Simulation summary

[r²SCAN with HSE06 band edges] MnSi–GaSb(100) interface (remark: this method failed a lab check: a barrier's change between two contacts on one III–V crystal; this method failed a lab check: a barrier's change between two nitrides or other such compounds on Si or Ge): electron barrier = 0.223 eV, hole barrier = 0.314 eV